Computed values

Formula	Symmetry	System	Method	Remark	Result
K2U3O8(IO3)4	P-1	(001) surface, terminated by OI (out of O3I) over 2 O (out of O3I) and I, from the bulk band edges	HSE06 hybrid DFT	-	electron affinity χ 2.52 eV
Mg2SnSiP4	I-4	(110) surface, terminated by MgSiP2 over P, from the bulk band edges	HSE06 hybrid DFT	-	ionisation energy 6.06 eV
Mg2SnSiN4	I-42m	Vac_N^0, nitrogen-rich environment	r2SCAN meta-GGA	-	E_f 3.29 eV
delafossite LaCuO2	R-3m	Mg_Cu, Δμ at the growth limit of lowest defect ΔHf	r2SCAN with HSE06 band edges	-	formation energy with the Fermi level at midgap 2.76 eV
xenotime ErPO4	-	S_O	r2SCAN with HSE06 band edges	further charges may be stable; 4f levels left out	trap level Et − Ev (0/2-) 6.26 eV; trap depth Ec − Et (0/2-) 1.82 eV
La3Au3Bi4	I-43d	(110) surface, terminated by a half-occupied layer of Bi over LaAu	r2SCAN+rVV10	-	shift of the outer Bi atoms toward the vacuum, relative to the slab midplane 0.02 Å
Cu5Sc5O13	P1	(211) surface, ending in O over 2 O, from the bulk band edges	r2SCAN meta-GGA	-	ionisation energy 5.24 eV
InTe	R3m	Vac_Te, 3a site (0, 0, 0.49), most favorable growth conditions for the defect	r2SCAN+rVV10 with HSE06 band edges	further charges may be stable	formation energy at the VBM for charge state 0 1.44 eV; formation energy at the VBM for charge state -1 2.06 eV; formation energy at the VBM for charge state -2 2.58 eV; formation energy at the VBM for charge state -3 4.07 eV; formation energy at the VBM for charge state -4 5.60 eV
PbAc2I2	R-3m	-	r2SCAN+rVV10	-	exfoliation energy 11.0 meV/Å²; E_exf per atom 44 meV per atom; ionization potential (IP) of the isolated layer 4.49 eV
IrF4	Fdd2	(110) surface, ending in half a plane of F over half a plane of F and F, from the bulk band edges	HSE06 hybrid DFT	-	electron affinity χ 7.18 eV
Sn3GeO8	Immm	Sb on Sn's site, site 2a at 0 0 0	DD-RSH-CAM	-	trap level Et − Ev (+/0) 4.18 eV; trap depth Ec − Et (+/0) 0.02 eV
NaPrTiO4	P4/nmm	(101) surface, ending in O (out of TiO) over Ti (out of TiO) and 2 O	r2SCAN meta-GGA	-	γ_surf 1.12 J m-2